Computed values

Crystal; Space group; System; Theory; Remark; Result
Pt(111) (clean surface); -; "MoO2Cl2 adsorbed on a full inhibitor layer of bis(dimethylamino)dimethylsilane (bound by SiMe2(NMe2)2 → SiC6H17N2* + ½ H2; 1.2 per nm²), less one molecule per cell,, in-plane cell area 1.67 nm², pressure of the gas 10 Pa"; transition-state theory on r2SCAN+rVV10; "not checked against measurements; with estimated vibrations"; log10 of the equilibrium site occupancy (fraction of sites) by the intact molecule at 400 °C, neglecting reactions -1.7
amorphous InGaZnO4 quenched at 270 K/ps; -; "O atom (neighbours Ga at 1.85 Å (which has 4 O), Ga at 1.87 Å (3 O), Zn at 1.99 Å (4 O); 2.69 Å from the defect) at an O vacancy (charge +1; the missing O was bonded to 1 In, 1 Ga and 2 Zn; nearest metals Ga at 1.8 Å, In at 2.1 Å, Zn at 2.3 Å, Zn at 2.5 Å and In at 3.6 Å)"; HSE06 on r2SCAN geometries; "a learned potential made the glass; this form is never the stable one in HSE06"; "s-channel spin population in the atom's projector augmented-wave sphere 0.005 electrons; l = 1 projected spin population in the atom's PAW augmentation sphere 0.037 electrons"
the gas-phase ion-pair formation e⁻ + SiFI → SiF⁺ + I⁻ + e⁻; -; -; PBE0-D3(BJ)//ωB97X-D3(BJ); not checked against measurements; reaction threshold energy from thermochemistry at 0 K 7.68 eV
bare Rh(111) slab; -; "C atom (in C2H5S; bonded to 2 H, C and S) of reacted EtSH (split into C2H5S (on Rh) and H (on Rh)), at a coverage of 1.01/nm²"; r2SCAN+rVV10; other products may be lower; "r(C-H) 1.09 angstrom; bond length d(C-C) 1.51 angstrom; r(C-S) 1.84 angstrom; z − z(top heavy atom of the adsorbate-free surface) 3.4 angstrom"
gas-phase dissociative ionization e⁻ + B(OMe) → B⁺ + OCH3 + 2 e⁻; -; -; CCSD(T)//ωB97X-D3(BJ); not checked against measurements; reaction threshold energy from thermochemistry at 0 K 14.44 eV
the reaction Al(C2H5)3* → Al(C2H5)2* + C2H5* on Al-terminated θ-CuAl2(001) precovered with 1.1 dmap per nm²; -; 1.83 nm² cell, dmap: 1-dimethylamino-2-propoxide; r2SCAN+rVV10//rev-vdW-DF2; "the same calculation in rev-vdW-DF2 missed its lab check on clean surfaces' barriers; it may split as it lands; the saddle has no imaginary mode on a rigid slab; the saddle is mainly another motion than the bond's breaking"; forward barrier Ea,fwd, referenced to the adsorbed reactant 0.17 eV
Al; Fm-3m; Si-N pair (Si on Al's site and interstitial N), 108-site supercell; DFT (r2SCAN); "not checked against measurements; only an order of magnitude, with no vibrational entropy"; "log10 of the equilibrium association constant K = [XY]/([X][Y]) in dilute solution at 100 °C (pair and free-solute concentrations per host atom) 2.0; log10 of the equilibrium association constant K = [XY]/([X][Y]) in dilute solution at 400 °C (pair and free-solute concentrations per host atom) 1.6"
wurtzite AlN with Zn on 8.33% of the cation sites and Hf on 8.33% of the cation sites; -; (0001) film at -1% biaxial strain, one quasi-random Al40Zn4Hf4N48 cell; DFT-LDA; not checked against measurements; "a lattice parameter 3.112 angstrom; unit-cell parameter c 5.008 angstrom"
amorphous indium gallium zinc oxide with an atomic ratio of In:Ga:Zn = 3:1:1; -; "In atom (with a share of the trapped electrons; neighbours O at 2.16, 2.22, 2.25, 2.32 and 2.33 Å; nearest metal In at 2.88 Å; 1.8 Å from the defect) at an O vacancy (charge 0; the missing O was bonded to 3 In; nearest metals In at 1.7 Å, In at 1.8 Å, In at 2.2 Å, In at 3.2 Å and Ga at 3.6 Å)"; DFT (r2SCAN); a learned potential made the glass; change in atomic-sphere s occupancy Δns (same atom, with the defect minus without) 0.09
the reaction SiH3N(C(CH3)(NCH(CH3)2))(CH(CH3)2)* → iPr-amd* + SiH3* on Co(0001); -; iPr-amd: N,N'-diisopropylacetamidinate; r2SCAN+rVV10//rev-vdW-DF2; not checked against measurements; ΔEr (each adsorbed species calculated separately) -2.35 eV
Cl2 adsorbed on clean Si(100)-(2×2), primitive cell, buckled dimers; -; coverage 0.85 per nm², reacted: split into 2 × Cl (on Si), 1 Cl-Cl bond opened; ωB97M-V//r2SCAN+rVV10; the same calculation in r2SCAN+rVV10 missed its lab check; ΔE_ads, reactive, from the gas phase (exothermic < 0) -5.74 eV
loss of one O atom from adsorbed CH2CHO to the Mo(110) surface, leaving CH2CH* and O*; -; -; optB88-vdW//rev-vdW-DF2; not checked against measurements; ΔEr (each adsorbed species calculated separately) -1.63 eV
amorphous In-Ga-Zn oxide (In:Ga:Zn = 4:2:3); -; "Ga atom (neighbours O at 1.83, 1.88, 1.89 and 2.28 Å; nearest metal Zn at 2.83 Å; 1.8 Å from the defect) at an O vacancy (charge +1; the missing O was bonded to 1 In and 2 Ga; nearest metals Ga at 1.8 Å, In at 1.9 Å, Ga at 2.9 Å, In at 3.0 Å and Zn at 3.3 Å)"; LAK on r2SCAN geometries; "not checked against measurements; a learned potential made the glass; the isotropic part lacks core polarization; this form is never the stable one in HSE06"; "isotropic average Tr(A)/3 of the ⁶⁹Ga hyperfine tensor 627 MHz; ⁶⁹Ga hyperfine tensor principal component with the smallest absolute value 577 MHz; intermediate-magnitude ⁶⁹Ga A-tensor principal component 580 MHz; ⁶⁹Ga hyperfine tensor eigenvalue of greatest magnitude 723 MHz"
reaction Ru(EtCp)(dmpd)* → Ru(cyclo[C(CHCH3)CHCHCHCH])(dmpd)* + H* on Ru(0001) precovered with 7.5 O per nm²; -; 1.59 nm² cell, dmpd: 2,4-dimethylpentadienyl; harmonic transition-state theory on optB88-vdW//rev-vdW-DF2; "the same calculation in rev-vdW-DF2 missed its lab check on clean surfaces' barriers; the barrier may be too high, as the path starts above the reactants' lowest state; may be too fast, as any rise to the separated fragments isn't counted"; "log10 of the rate constant of the forward reaction in s⁻¹ at 200 °C 4.0; log10 of the rate constant of the forward reaction in s⁻¹ at 300 °C 5.6; log10 of the rate constant of the forward reaction in s⁻¹ at 400 °C 6.7"
alpha-quartz SiO2; P3221; Mg_Si–B_Si complex, charge -2, spin 1/2, about C1 symmetry, nucleus: Si with 4 O at 1.59 to 1.62 Å, 3.48 Å from the atom with the most spin; PBEsol on HSE06 geometries; the isotropic part lacks core polarization; "²⁹Si a_iso 3.83 MHz; axial spin-dipolar term b of the ²⁹Si A-tensor (A∥ = a_iso + 2b) -0.49 MHz"
polar orthorhombic (Pca21) Hf0.5Zr0.5O2 with Ni on 9.38% of the cation sites and compensating vacancies on 4.69% of the O sites; -; stress-free, one quasi-random Zr15Hf14Ni3O61 cell, uniform polarization reversal through the tetragonal structure; HSE06 on r2SCAN+rVV10 geometries; not checked against measurements; ferroelectric switching barrier 29.6 meV per formula unit
atomic sulfur incorporated interstitially just below the Si-terminated (111) facet of C54 TiSi2; -; axes a < b < c, 1.5 S atoms/nm², most stable site up to 2.15 Å deep; rev-vdW-DF2; "the clean surface is partly reconstructed; a host atom moved far off its site; metastable, as a structure with a displaced host atom lies lower"; "lowest of the three vibrational frequencies of S (host atoms fixed) 229 1/cm; middle of three vibrational eigenfrequencies with only the S atom free to move 293 1/cm; highest of three vibrational eigenfrequencies with only the S atom free to move 393 1/cm"
few-layer WS2 (5 layers, stacking order AbA-BcB-AbA-CaC-AcA); -; registry given bottom first, anions in caps; rev-vdW-DF2; not checked against measurements; "in-plane lattice constant held at the single-layer value 3.170 angstrom; areal binding energy per interlayer interface 22.63 meV Å⁻²; change in electrostatic potential from the bottom vacuum to the top vacuum 61.3 mV; 2D sheet polarization normal to the plane (positive toward the top) 0.543 pC/m"
amorphous Ga-Zn-O with Ga:Zn = 1:1; -; "O atom (of a hydroxyl; neighbours Zn at 1.95 Å (which has 3 O), Zn at 1.98 Å (4 O), Zn at 2.26 Å (5 O); H at 0.975 Å; 0.98 Å from the defect) at an O vacancy holding two H (charge +2; as one H on metal and a hydroxyl; the missing O was bonded to 2 Ga and 1 Zn; nearest metals Ga at 1.7 Å, Ga at 2.1 Å, Zn at 2.2 Å, Zn at 3.3 Å and Zn at 3.5 Å)"; LAK on r2SCAN geometries; "such values missed their lab check; a learned potential made the glass"; "¹⁷O quadrupole coupling C_Q (eQV_zz/h) -6.05 MHz; quadrupolar asymmetry 0.66"
polar orthorhombic (Pca21) Hf0.5Zr0.5O2 with La on 6.25% of the cation sites and compensating vacancies on 1.56% of the O sites; -; (001) film at -2% biaxial strain, one quasi-random Hf15Zr15La2O63 cell, uniform polarization reversal through the tetragonal structure; r2SCAN+rVV10; "this method missed its lab check; the tetragonal structure is distorted; real films switch at far lower fields"; "intrinsic switching field from the maximum slope of the energy path, forward 17.9 MV/cm; intrinsic coercive field from the maximum slope of the switching path, backward 10.3 MV/cm"
rutile TiO2 codoped with 1 In_Ti and 1 Ta_Ti per 8 f.u.; -; stress-free P1 cell, most stable atomic arrangement found, axes from the ideal rutile unit cell (a ≤ b); DFT (PBEsol); "not checked against measurements; functionals give different space groups"; "unit cell parameter a 4.665 angstrom; lattice parameter b 4.666 angstrom; c-axis length 2.998 angstrom; V per formula unit 32.63 Å³; largest cell-angle deviation Δθ_max from 90° 0.7 degrees"
the reaction SiBr2Cl2* → SiBr2Cl* + Cl* on Si-terminated hexagonal MoSi2(10-11); -; -; harmonic transition-state theory on RPBE//rev-vdW-DF2; -; log10 of the reaction probability per incident gas molecule at 300 °C -16.2
*CH3NH2 → *CH2NH2 + *H on t-WSi2(112) (tetragonal phase, Si-terminated); -; -; harmonic transition-state theory on rev-vdW-DF2; this method missed its lab check on barriers; "log10 of the rate constant of the forward reaction in s⁻¹ at 200 °C -2.7; log10 of the rate constant of the forward reaction in s⁻¹ at 300 °C 0.1; log10 of the rate constant of the forward reaction in s⁻¹ at 400 °C 2.1; log₁₀(k_−1/s⁻¹), reverse step, per site with θ = 1 for each reacting adsorbate, T = 300 °C -0.4; log10 of the reaction probability per incident gas molecule at 300 °C -6.0"
amorphous In-Zn-O with In:Zn = 1:2; -; "O atom (bonded to 1 In and 3 Zn; 3.47 Å from the defect) at interstitial H (charge -1; as a hydroxyl; nearest metals Zn at 2.3 Å, Zn at 2.4 Å, Zn at 2.5 Å, In at 2.8 Å and Zn at 3.0 Å)"; HSE06 on r2SCAN geometries; "such values missed their lab check; a learned potential made the glass; metals trap two of the electrons, and in HSE06 such forms are almost never as stable as charge +1"; ¹⁷O quadrupole coupling C_Q (eQV_zz/h) 2.23 MHz